According to r2SCAN meta-GGA, the Sc4AsTe3(010) surface [#65] has a surface energy of 0.47 J/m2.
At the DFT (PBEsol) level, the (110) surface of L12 Pd3Sn [Pm-3m] shows a surface energy of 1.69 J/m2.
According to r2SCAN meta-GGA, the HfY2N3(10-13) surface [#164] has a surface energy of 1.62 J/m2.
At the r2SCAN meta-GGA level, the Ir3Ge7-type Mo3Sb7(321) surface shows a surface energy of 1.05 J/m2.
According to r2SCAN meta-GGA, the MgHoGe(20-21) surface [#189] has a surface energy of 1.04 J/m2.
At the r2SCAN meta-GGA level, the GaAu2Mg(21-30) surface [#194] shows a surface energy of 1.04 J/m2.
At the r2SCAN meta-GGA level, the (100) surface of BaGa2SiS6 [P1] (remark: may be polar) shows a surface energy of 0.55 J/m2.
At the r2SCAN+rVV10 level, the T2-Al2MgC2(10-11) surface shows a surface energy of 1.78 J/m2.
At the r2SCAN meta-GGA level, the Rh2NiTb2(112) surface [#64] (spin polarization neglected) shows a surface energy of 1.53 J/m2.
At the r2SCAN+rVV10 level, the ZrY3O6(10-11) surface [#148] (remark: may be polar) shows a surface energy of 1.34 J/m2.
According to r2SCAN meta-GGA, the (11-23) surface of CaNi4B [P6/mmm] (no spin) has a surface energy of 2.01 J/m2.
At the r2SCAN+rVV10 level, the ZnBaSb2(101) surface [#129] shows a surface energy of 0.57 J/m2.
At the r2SCAN+rVV10 level, the Y-SnCsI3(102) surface shows a surface energy of 0.21 J/m2.
According to DFT (PBEsol), the ScGe(111) surface [#63] has a surface energy of 1.20 J/m2.
At the r2SCAN+U+rVV10 level, the VTi2O4(211) surface [#43] shows a surface energy of 1.84 J/m2.
At the r2SCAN meta-GGA level, the BeMo(010) surface [#63] shows a surface energy of 3.00 J/m2.
According to r2SCAN+rVV10, the (010) surface of CdSbP [Pna21] (remark: may be polar) has a surface energy of 0.60 J/m2.
According to r2SCAN meta-GGA, the (100) surface of ZrNiIr [Imma] (no spin) has a surface energy of 2.31 J/m2.
At the r2SCAN meta-GGA level, the (102) surface of Al32Sb16AsP15 [I-4] shows a surface energy of 0.79 J/m2.
According to r2SCAN meta-GGA, the Gd2Si2O7(010) surface [#14] has a surface energy of 0.90 J/m2.
At the r2SCAN meta-GGA level, the Ni5Fe4(301) surface [#139] shows a surface energy of 2.18 J/m2.
At the r2SCAN meta-GGA level, the SnGaNb6(211) surface [#200] shows a surface energy of 1.95 J/m2.
According to r2SCAN+rVV10, the SbN9(10-17) surface [#148] has a surface energy of 0.17 J/m2.
At the r2SCAN meta-GGA level, the Ti6ON2(102) surface [#58] shows a surface energy of 2.54 J/m2.